Computed values

PBE gives HfZr2N3(100) in C2/m (6.9 Å thin film) a surface formation energy of 1.40 J/m2.

PBE gives the (100) surface of TiSi (titanium monosilicide) in Cmmm (16.3 Å thin film) (remark: doubtful: it includes the strain energy of another functional's geometry) a surface formation energy of 1.44 J/m2.

PET-MAD-S 1.6 (machine-learned potential) predicts that TaMoCN(11-20) in P-6m2 (4.4 Å thin film) has a surface formation energy of 2.94 J/m2.

PET-OMat-S (machine-learned potential) predicts that ZrWTe8(100) in P422 (19.8 Å thin film) has a surface formation energy of 0.06 J/m2.

SevenNet-l3i5 (machine-learned potential) predicts that the (100) surface of RhO2 in P42/mnm (6.7 Å film) has a surface formation energy of 1.48 J/m2.

WC predicts that the (11-20) surface of GeSiCSn in R3m (3.7 Å film) (remark: doubtful: it includes the strain energy of another functional's geometry) has a surface formation energy of 0.99 J/m2.

WC predicts that the (11-20) surface of Ag (silver) in R-3m (5.7 Å thin film) (remark: doubtful: it includes the strain energy of another functional's geometry) has a surface formation energy of 1.16 J/m2. Experiment gives Ag (Fm-3m) a mean surface energy of 1.14 J/m².

PBE predicts that the (11-20) surface of wurtzite CdS in P63mc (6.3 Å film) has a surface formation energy of 0.34 J/m2.

PBE gives the (001) surface of InSb (indium antimonide) in Pa-3 (11.9 Å thin film) (remark: doubtful: it includes the strain energy of another functional's geometry) a surface formation energy of 0.28 J/m2.

MEAM (force field) gives L12-ordered Fe3Pt(111) (8.6 Å thin film) a surface formation energy of 2.32 J/m2.

r2SCAN predicts that BaSnS2(010) in P2_1/c (6.0 Å thin film) has a surface formation energy of 0.24 J/m2.

LDA gives the (110) surface of MgGeAs2 (magnesium germanium arsenide) in I-42d (6.3 Å thin film) a surface formation energy of 0.77 J/m2.

PBE predicts that rock-salt lead selenide(001) (9.3 Å thin film) (remark: doubtful: it includes the strain energy of another functional's geometry) has a surface formation energy of 0.20 J/m2.

r2SCAN predicts that the (110) surface of chalcopyrite CuGaTe2 in I-42d (8.5 Å film) has a surface formation energy of 0.37 J/m2.

PET-MAD-S 1.6 (machine-learned potential) gives TiNbSi4(100) in Pmma (5.4 Å thin film) a surface formation energy of 1.89 J/m2.

PBEsol+U predicts that the (001) surface of TiSiO4 (titanium orthosilicate) in P2/c (8.9 Å thin film) (remark: doubtful: it includes the strain energy of another functional's geometry) has a surface formation energy of 1.30 J/m2.